Compound & Symmetry & System & Theory & Computed minimum direct band gap [eV] \\
\hline
ordered Sn0.25Ge0.75O2 & Immm & -2.4% uniaxial strain along [010] & HSE06@PBE & 3.173 \\